formula	case	functional	remark	result
amorphous In-Zn-O with In:Zn = 1:3	Zn atom (bonded to 4 O; 2.64 Å from the defect) at interstitial H (charge +1; as a hydroxyl; nearest metals Zn at 2.5 Å, In at 2.6 Å, Zn at 2.6 Å, Zn at 2.6 Å and Zn at 2.6 Å)	HSE06 on r²SCAN geometries	such values missed their lab check; a learned potential made the glass	C_Q (e²qQ/h) of ⁶⁷Zn -18.1 MHz
amorphous 1:3:6 indium-gallium-zinc oxide	Zn atom (bonded to 4 O at 1.88 to 2.04 Å), defect-free, quenched sample 3	r²SCAN with semicore states	such values missed their lab check; a learned potential made the glass; the sign means little, as η is near 1	C_Q (e²qQ/h) of ⁶⁷Zn -22.0 MHz
amorphous InGaZnO4 of low density (5.24 g/cm³)	Zn atom (bonded to 4 O at 1.94 to 2.10 Å) (the lower in coupling of 2 such), defect-free, quenched sample 6	r²SCAN with semicore states	such values missed their lab check; a learned potential made the glass; the sign means little, as η is near 1	C_Q (e²qQ/h) of ⁶⁷Zn 17.8 MHz
amorphous 5:1:6 indium-gallium-zinc oxide	Zn atom (bonded to 4 O; 3.16 Å from the defect) at an O vacancy holding two H (charge 0; as two H on metals; the missing O was bonded to 3 In; nearest metals In at 2.0 Å, In at 2.4 Å, In at 2.5 Å, In at 2.6 Å and In at 3.1 Å)	LAK on r²SCAN geometries	such values missed their lab check; a learned potential made the glass; includes a lasting rearrangement of the glass	C_Q (e²qQ/h) of ⁶⁷Zn -11.0 MHz
amorphous In-Ga-Zn oxide (In:Ga:Zn = 1:1:2)	Zn atom (bonded to 4 O at 1.90 to 2.13 Å), defect-free, quenched sample 5	r²SCAN with semicore states	such values missed their lab check; a learned potential made the glass; the sign means little, as η is near 1	C_Q (e²qQ/h) of ⁶⁷Zn 27.3 MHz
amorphous In-Ga-Zn oxide (In:Ga:Zn = 1:3:2)	Zn atom (bonded to 4 O at 1.93 to 2.00 Å), defect-free, quenched sample 7	LAK on r²SCAN geometries	such values missed their lab check; a learned potential made the glass	C_Q (e²qQ/h) of ⁶⁷Zn 15.2 MHz
amorphous In-Ga-Zn oxide (In:Ga:Zn = 1:1:4)	Zn atom (neighbours O at 1.95, 1.96 and 1.98 Å; H at 1.70 Å; nearest metal Zn at 2.86 Å; 1.7 Å from the defect) at an O vacancy holding one H (charge +1; as H on metal; the missing O was bonded to 4 Zn; nearest metals Zn at 1.9 Å, Zn at 2.1 Å, Zn at 2.4 Å, Zn at 2.8 Å and Zn at 2.9 Å)	HSE06 on r²SCAN geometries	such values missed their lab check; a learned potential made the glass	C_Q (e²qQ/h) of ⁶⁷Zn -6.1 MHz; quadrupolar asymmetry 0.49
amorphous 2:1:2 indium-gallium-zinc oxide	Zn atom (neighbours O at 1.98, 2.02 and 2.08 Å; H at 1.59 Å; nearest metal Ga at 2.78 Å; 1.59 Å from the defect) at an O vacancy holding two H (charge 0; as two H on metals; the missing O was bonded to 2 In, 1 Ga and 1 Zn; nearest metals Zn at 1.9 Å, In at 2.2 Å, Ga at 2.3 Å, In at 2.6 Å and Zn at 3.1 Å)	LAK on r²SCAN geometries	such values missed their lab check; a learned potential made the glass; includes a lasting rearrangement of the glass	C_Q (e²qQ/h) of ⁶⁷Zn 31.1 MHz; quadrupolar asymmetry 0.50
amorphous 2:1:1 indium-gallium-zinc oxide	Zn atom (bonded to 4 O; 3.11 Å from the defect) at an O vacancy holding one H (charge -1; as H on metal; the missing O was bonded to 1 In and 2 Ga; nearest metals Ga at 1.9 Å, In at 2.0 Å, Ga at 2.7 Å, Zn at 3.1 Å and Zn at 3.3 Å)	r²SCAN	such values missed their lab check; a learned potential made the glass; it may ionize in a larger cell; metals trap two of the electrons, and in HSE06 such forms are almost never as stable as charge +1	C_Q (e²qQ/h) of ⁶⁷Zn 28.3 MHz; quadrupolar asymmetry 0.34
amorphous In-Zn-O with In:Zn = 1:1	Zn atom (neighbours O at 1.91, 1.94, 2.03 and 2.03 Å; nearest metal Zn at 2.94 Å; 4.0 Å from the defect) at an O vacancy (charge +2; the missing O was bonded to 4 In; nearest metals In at 2.1 Å, In at 2.3 Å, In at 2.6 Å, In at 2.7 Å and Zn at 3.0 Å)	LAK on r²SCAN geometries	such values missed their lab check; a learned potential made the glass; includes a lasting rearrangement of the glass	C_Q (e²qQ/h) of ⁶⁷Zn 35.4 MHz; quadrupolar asymmetry 0.21
amorphous 5:1:3 indium-gallium-zinc oxide	Zn atom (bonded to 5 O; to 6 O without the defect; 3.60 Å from the defect) at an O vacancy (charge +2; the missing O was bonded to 4 In; nearest metals In at 2.2 Å, In at 2.4 Å, In at 2.4 Å, In at 2.4 Å and Zn at 3.6 Å)	r²SCAN	such values missed their lab check; a learned potential made the glass	C_Q (e²qQ/h) of ⁶⁷Zn 7.5 MHz; quadrupolar asymmetry 0.35
amorphous Ga-Zn-O with Ga:Zn = 2:1	Zn atom (bonded to 5 O at 2.00 to 2.15 Å), defect-free, quenched sample 1	HSE06 on r²SCAN geometries	such values missed their lab check; a learned potential made the glass	C_Q (e²qQ/h) of ⁶⁷Zn 15.4 MHz